Simulation summary

formula, space group, case, functional, remark, result
Al₅Fe₆Mn, #65, -3% biaxial (001) strain at constant perpendicular cell length, PBEsol, -, magnetization M 0.25 μ_B/atom
HfS₆VZr, #146, -, HSE06+D3(BJ), -, largest local spin magnetic moment μ_spin 1.497 Bohr magnetons
cesium bismuth telluride (CsBi₄Te₆), #12, -, r²SCAN, -, average electron effective mass 0.26 m_e
AsMnSrZn, #129, -, HSE06, doubtful, formation energy from the elements -0.51 eV per atom
Cu₅O₈, #216, -, PET-OMat-S (machine-learned potential), -, volume per atom 10.9 Å^3/atom
Au₂Fe₃, #123, -, SCAN+rVV10, doubtful: it includes the strain energy of another functional's geometry, formation energy from the elements -0.01 eV per atom
C₄MoNb₂Ta, #8, -, PET-OMat-S (machine-learned potential), -, formation energy from the elements -0.40 eV per atom
Ba₄Se₃, #166, -, PBEsol, -, calculated density 4.663 g cm⁻³; ⟨dNN⟩ 3.214 Å; a 4.598 Å; c lattice constant 45.87 Å; average distance from the Ba site to the atoms in its nearest-neighbour shell 3.247 Å